Task: estimate the LDA result for orthorhombic O3 Pd1 Ra2 in Immm (remark: doubtful: it includes the strain energy of another functional's geometry).
Answer: formation energy -2.17 eV/atom

Q: What does GGA-PBEsol give for orthorhombic PdSi?
A: The formation energy is -0.63 eV/atom.
When it is measured, the formation enthalpy is -54 kJ/mol.

Task: estimate the r²SCAN result for orthorhombic Au1 Cs1 Te1 in Pmma.
Answer: formation energy -0.84 eV/atom

Task: estimate the rMS-RPBEl result for YInO3 in P63cm (remark: doubtful: it includes the strain energy of another functional's geometry).
Answer: formation energy -2.45 eV/atom

Task: estimate the HSE06+D3(BJ) result for a 2D sheet of monoclinic Nb1 S8 Sn1 Ti2 in C2 (1-layer slab) (remark: doubtful: it includes the strain energy of another functional's geometry).
Answer: formation energy -1.04 eV/atom

Q: What does TM give for monoclinic Ca1 O6 Ta2 in C2/m (remark: doubtful: it includes the strain energy of another functional's geometry)?
A: The formation energy is -3.01 eV/atom.

Q: What does PET-OMAD-S (machine-learned potential) give for trigonal Pt1 Y3 Zn2 in P-3m1?
A: The formation energy is -0.66 eV/atom.

Task: estimate the AM05 result for orthorhombic Se3 Sr4 Te1 in Pmmm (remark: doubtful: it includes the strain energy of another functional's geometry).
Answer: formation energy -1.94 eV/atom

Task: estimate the r²SCAN result for tetragonal Al8 Ni3 Pt1 Ru4 in I4/mmm.
Answer: formation energy -0.85 eV/atom

Q: What does GGA-PBEsol give for CaRuIrSi2 in I-4m2?
A: The formation energy is -0.87 eV/atom.

Task: estimate the PET-OMat-S (machine-learned potential) result for triclinic Ge2 Si2 Sn1 in P1.
Answer: formation energy 0.08 eV/atom

Q: What does AM05 give for PbSb2O6 in P-31m?
A: The formation energy is -1.37 eV/atom.

Q: What does r²SCAN give for trigonal B2 Bi1 F1 O4 in P32?
A: The formation energy is -2.37 eV/atom.

Q: What does GGA-PBEsol give for Ag5PdAl9 in R3?
A: The formation energy is -0.14 eV/atom.

Task: estimate the PET-OMAD-S (machine-learned potential) result for monoclinic Cd2 Hg1 Se1 Te2 in Cm.
Answer: formation energy -0.34 eV/atom

Q: What does TM give for hexagonal Ca1 Ga2 La1 Pd4 in P-6m2 (remark: doubtful: it includes the strain energy of another functional's geometry)?
A: The formation energy is -0.72 eV/atom.